Calculated properties

1. NaLiTiTeO₆ [R3]: hybrid DFT (HSE06) (remark: doubtful: it includes the strain energy of another functional's geometry) energy of mixing from Na2TiTeO6 and Li2TiTeO6 in the R3 structure 1.923 meV/atom
2. Mg₂GeTe₄ [I4̄2m]: hybrid DFT (HSE06) calculated smallest direct gap 2.191 eV
3. Cd₆S₃SeTe₂ [P3m1]: M05-2X calculated smallest direct gap 2.938 eV
4. Cs₂CaCd₂Se₄ [C2/m], biaxially strained by -3% in the (010) plane, cell otherwise fixed: GLLB-SC calculated smallest direct gap 3.111 eV
5. TaPt [P4/nmm]: EAM (force field) (remark: doubtful: it relaxed to a cell whose proportions differ from the given one's by over 8%) lowest optical phonon at the zone centre (negative if imaginary) 91.35 cm⁻¹
6. TiTa₂W₃ [Cmm2]: DFT-PBEsol bulk modulus 232 GPa
7. CdZn₃Se₃Te [Pmm2], ε_[010] = -1.2%, uniaxial: HISS+SOC calculated band gap 1.9 eV
8. InAl₃P₂Sb₂ [C2]: SG4 volume 25 Å³/atom
9. Ta₃NbAs₄Se₄ [Pm]: DFT (r2SCAN) volume 19 Å³/atom
10. CsBe4P3 [P4/mmm]: MACE-MPA-0 (machine-learned potential) formation energy -0.3 eV/atom
11. MgYAlSi₂ [P3m1]: HSE03 elastic constant C33 130.3 GPa, elastic constant C44 57.48 GPa, Poisson's ratio (Hill average) 0.217, longitudinal speed of sound in a polycrystal 6.791 km/s, transverse speed of sound in a polycrystal 4.083 km/s, elastic Debye temperature 485.7 K
12. rhombohedral lanthanum aluminate, ε_[0001] = +1.6%, uniaxial: DFT (r2SCAN) lattice constant a 5.353 Å, lattice constant c 13.32 Å, density 6.448 g/cm³, mean distance to the nearest neighbour 2.032 Å, shortest distance from O to its first shell of neighbours 1.909 Å, longest distance from O to its first shell of neighbours 1.909 Å [experiment: unstrained LaAlO3 (pseudo-cubic perovskite, R-3c): a = 3.79 Å (single crystal, pseudo-cubic lattice parameter); unstrained LaAlO3 (rhombohedral perovskite, R-3c): density 6.51 g/cm³]